Compound	Symmetry	Case	Method	Result
ordered Ga$_{0.5}$Al$_{0.5}$P$_{0.125}$As$_{0.875}$	R3	-	HSE	theoretical maximum gap around the Fermi energy 0.578 eV; theoretical HOMO-LUMO gap 0.578 eV
ordered Mg$_{0.125}$Cd$_{0.75}$Zn$_{0.125}$S	P$\bar{4}$2m	neutral V$_{\mathrm{S}}$ (next to 3 Cd and 1 Mg), 32-atom cell	r2SCAN+D4	theoretical maximum gap around the Fermi energy 1.957 eV; theoretical HOMO-LUMO gap 1.957 eV
Sn3GeSi2	I-4m2	neutral Sn-on-Ge antisite, 30-atom cell	Hartree-Fock	theoretical maximum gap around the Fermi energy 6.063 eV; theoretical HOMO-LUMO gap 6.063 eV
potassium iridium fluoride (K$_{2}$IrF$_{6}$)	P$\bar{3}$m1	-	r2SCANh	theoretical maximum gap around the Fermi energy 2.436 eV; theoretical HOMO-LUMO gap 1.431 eV; largest on-site spin moment 0.784 μ_B
ordered In$_{0.8}$Al$_{0.2}$P$_{0.8}$Sb$_{0.2}$	I$\bar{4}$m2	-	DD-RSH-CAM+SOC	theoretical maximum gap around the Fermi energy 0.763 eV; theoretical HOMO-LUMO gap 0.763 eV
double perovskite Ba2YSbO6	Fm-3m	In substituting for Y, 1 in 4	r²SCAN	theoretical maximum gap around the Fermi energy 3.453 eV; theoretical HOMO-LUMO gap 3.453 eV
strontium bismuth oxide (SrBi$_{2}$O$_{4}$)	C2/m	Ca$_{\mathrm{Sr}}$, 1 in 4	rev-vdW-DF2	theoretical maximum gap around the Fermi energy 2.643 eV; theoretical HOMO-LUMO gap 2.643 eV
AlBN$_{2}$	P3m1	neutral V$_{\mathrm{N}}$ (next to 1 B), 36-atom cell	PBE0	theoretical maximum gap around the Fermi energy 2.832 eV; theoretical HOMO-LUMO gap 2.424 eV; total spin moment per cell 1 μ_B; largest on-site spin moment 0.277 μ_B